Simulation summary

BaMnP2Se8 [P-3] | EV93 (remark: doubtful: the gap is so narrow that the bands may be inverted) | conduction-band effective mass: 1.37 mₑ
CaSn2O3 [#62] | rVV10 | conduction-band effective mass: 0.59 mₑ
Hf2ZrS3Se3 [#157], two-dimensional crystal, thickness of 3 layers | rVV10 | conduction-band effective mass: 0.45 mₑ
NaZnHgGaO4 [I-4] | DFT-PBEsol | conduction-band effective mass: 0.15 mₑ
Cs3K2RbS6 [#44] | DFT-r2SCAN | conduction-band effective mass: 0.71 mₑ
Ca2Zn2SO3 [#25] | optB88-vdW+U | conduction-band effective mass: 0.31 mₑ
Ca2PdPtO6 [#149] | DFT (LDA) (remark: doubtful) | conduction-band effective mass: 1.61 mₑ
SrSbS2I [#11] | HISS | conduction-band effective mass: 0.34 mₑ
SnSe [#11], two-dimensional crystal, thickness of 4 layers | DFT-HSE06 (remark: doubtful: the cells may differ in a second way, such as a distortion that only some of them made, so their differences needn't come from the stated change) | conduction-band effective mass: 0.15 mₑ
Cu2Bi2O2SSe [#99] | r2SCAN+D3(BJ) | conduction-band effective mass: 0.27 mₑ
CsRb2Ag3AsP [R3m] | DFT (LDA) | conduction-band effective mass: 0.25 mₑ
NpO2F2 [#166], two-dimensional crystal, 1 ML | HISS | conduction-band effective mass: 6.23 mₑ
BeCdSSe [#156] | DFT-HSE06 | conduction-band effective mass: 0.20 mₑ
Ca4BiTe2I [#139] | vdW-DF2 (remark: doubtful) | conduction-band effective mass: 0.38 mₑ
SiSe2 [#115], two-dimensional crystal, thickness of 2 layers | DFT (LDA) | conduction-band effective mass: 0.23 mₑ
Al2Si2S3O3 [P1] | BEEF-vdW | conduction-band effective mass: 0.58 mₑ
SiBiTe3 [#148], two-dimensional crystal, 1 ML | HSE06+D3 | conduction-band effective mass: 0.14 mₑ
Bi2PbSnO6 [#146] | mBJ | conduction-band effective mass: 1.00 mₑ
chalcopyrite BeSiN2 [#122] | DFT-PBEsol | conduction-band effective mass: 0.35 mₑ
MgCd3Zn2Te6 [#8] | DFT-PBEsol | conduction-band effective mass: 0.09 mₑ
HgMg2SeSTe [Cm] | DFT-HSE06 | conduction-band effective mass: 0.14 mₑ
4H-AgI, two-dimensional crystal, thickness of 2 layers | HISS | conduction-band effective mass: 0.32 mₑ
Ag3LaGa2O6 [#12] | DFT-PBEsol | conduction-band effective mass: 0.40 mₑ
SnSSe [#15], two-dimensional crystal, 1 ML | HISS (remark: doubtful) | conduction-band effective mass: 0.33 mₑ
NaAlPo2 [#140] | DFT-r2SCAN | conduction-band effective mass: 0.27 mₑ
Cs6AgAuO2 [P-6m2] | DFT-PBEsol | conduction-band effective mass: 0.50 mₑ
CsKCdPbO4 [#10] | DFT-r2SCAN | conduction-band effective mass: 0.37 mₑ
Fr2Sb3 [#69] | DFT-PBEsol (remark: doubtful: the gap is so narrow that the bands may be inverted) | conduction-band effective mass: 0.48 mₑ
AlIn3Se4 [#8] | DFT (LDA) | conduction-band effective mass: 0.09 mₑ
Cs4CuAg3O4 [#42] | r2SCAN+D3(BJ) | conduction-band effective mass: 0.40 mₑ
β-TeI [C2/m], sheet, 2 layers | HISS | conduction-band effective mass: 0.35 mₑ
Mg2HgSe2Te [#36] | DFT (LDA) (remark: doubtful) | conduction-band effective mass: 0.13 mₑ